Computed values

- orthorhombic Sc₆PdCu₅ (space group Cmmm, orthorhombic): r2SCAN elastic constant (C11) 158 GPa, elastic constant (C12) 66.5 GPa, elastic constant (C13) 74.4 GPa, elastic constant (C22) 159 GPa, elastic constant (C23) 74.1 GPa, elastic constant (C33) 150 GPa